First-principles data

[rev-vdW-DF2] N/WSi2(112) (adatom, Si-terminated tetragonal substrate, preadsorbed Si at 14.5 nm⁻²), periodic surface cell of 1.24 square nanometres (remark: the search may have missed a lower arrangement of the layer): net atoms-in-molecules (AIM) charge of the adsorbate = -2.24 e, change in work function due to adsorption = -0.10 eV, upper end of the adsorbate's harmonic vibrational spectrum = 719 cm⁻¹
[rev-vdW-DF2] H adatom on Ir(111) precovered with 4.8 I atoms per nm², periodic surface cell of 1.03 square nanometres: net atoms-in-molecules (AIM) charge of the adsorbate = -0.10 e, change in work function due to adsorption = 0.01 eV, upper end of the adsorbate's harmonic vibrational spectrum = 2094 cm⁻¹
[rev-vdW-DF2] HI adsorbed on Ru(0001) precovered with 3.1 Me-amd per nm², 1.59 nm² cell, Me-amd: N,N'-dimethylacetamidinate: net atoms-in-molecules (AIM) charge of the adsorbate = 0.00 e, change in work function due to adsorption = 0.11 eV, upper end of the adsorbate's harmonic vibrational spectrum = 2067 cm⁻¹
[rev-vdW-DF2] SiH4 adsorbed on Co/Si-terminated CoSi(100) precovered with 1.3 iPr-amd per nm², 1.56 nm² cell, iPr-amd: N,N'-diisopropylacetamidinate (remark: it may split as it lands): net atoms-in-molecules (AIM) charge of the adsorbate = -0.13 e, change in work function due to adsorption = 0.12 eV, upper end of the adsorbate's harmonic vibrational spectrum = 2060 cm⁻¹